| compound | symmetry | theory | remark | E_form [eV atom⁻¹] |
|---|---|---|---|---|
| HfPtS3Se | Cm | optB88-vdW | - | -1.04 |
| AlAuLiY | F-43m | RPA@r2SCAN | - | -0.64 |
| BrCsO6Ti | P312 | DFT-r2SCAN | - | -1.20 |
| CuMoTiZr | F-43m | r2SCAN+D3(BJ)-ATM | - | -0.06 |
| ordered Sn0.6Si0.4 | I4_1/amd | DFT-PBEsol | - | 0.14 |
| ordered PbSi1.5Ge2.5 | R3m | PET-OMAD-S (machine-learned potential) | - | 0.20 |
| LiGaO2 (lithium gallate) | I-42d | DFT (LDA) | - | -2.32 |
| AlLaMgMn2 | I-4m2 | PET-OMat-S (machine-learned potential) | doubtful: it relaxed to a cell whose proportions differ from the given one's by over 8% | 0.09 |
| HLiRb2Te | P4/mmm | DFT-PBEsol | - | -0.54 |
| ZnSnSb2 | I-42d | DFT-HSE06 | - | -0.12 |
| Al2Ga3Ru | R-3m | DFT-HSE06 | doubtful: it includes the strain energy of another functional's geometry | -0.10 |
| Ba2F5 | Ibam | DFT-r2SCAN | - | -3.54 |
| H2Rb2Te | C2/c | mBEEF | - | -0.74 |
| AlAsBN | Pmm2 | DFT-PBEsol | - | -0.28 |
| Hg5ZnS2Te4 | P3m1 | r2SCAN+SOC | - | -0.28 |
| PtRhRuW | Pmmm | SOGGA | - | -0.21 |